Simulation summary

[DFT-PBEsol] SnRbSe2S in P-1, no. 2, Se-site P (PSe) (5-fold site), substitution level 1/12: substitutional energy = 1.13 eV
[DFT-PBEsol] wurtz-stannite Cu2MgSiSe4, Cu-site Ni (NiCu), substitution level 1/8: substitutional energy = 0.71 eV
[DFT-HSE06] ordered Mg0.6Hg0.4Se in I-4m2, no. 119, Se-site P (PSe) (next to 4 Hg), substitution level 1/25 (remark: doubtful: a missing or small moment may come from starting with too little spin, or none): substitutional energy = 1.95 eV
[r2SCAN+SOC] Al3Au4Sr2Ge in P-4m2, no. 115, Ge-site Si (SiGe), substitution level 1/4 (remark: doubtful: it includes the strain energy of another functional's geometry): substitutional energy = 0.00 eV